DFT results

r2SCAN on r2SCAN+rVV10 geometries gives a surface Cu atom (bonded to 9 Cu, and to Si of the adsorbate; level with the adsorbate-free surface's top heavy atom; Cu-Cu 2.47 to 2.55 Å, Cu-adsorbate Si 2.74 Å) beside the adsorbed product of the step SiMe3* → SiMe2* + Me* (earlier: SiMe3(NMe2) dissociates at its bond to NMe2) on bare Cu(111) (coverage 1.14 per nm²) (remark: the product may have lower forms) an atoms-in-molecules (AIM) charge on Cu in the ground state of 0.03 e and a Q_Bader of Cu (final state, incl. core-hole charge) of 0.53 e.